Calculations on the reaction MoF2* → MoF* + F* on Mo(110) precovered with 3.6 F per nm² (1.12 nm² cell) with rev-vdW-DF2 yield a Mo-F separation at the saddle point for the dissociating bond of 2.95 Å, an imaginary frequency of the transition state (magnitude, rigid slab) of 100 1/cm, a Bader charge on the adsorbate in the transition state (net) of -0.99 e and a ZPE difference between transition state and initial state of -0.03 eV.